{"compound": "Fe on Ga's site with added H near the interface of amorphous SiO2 on amorphous InGaZnO4", "system": "2.6 Å into the amorphous InGaZnO4 from interface 1", "method": "HISS", "remark": "one site in one model; the glass itself may hold the carrier; includes a wider rearrangement of the stack; not checked against measurements", "thermodynamic transition level ε(+3/+1) relative to the valence band maximum of amorphous InGaZnO4 [eV]": 0.67}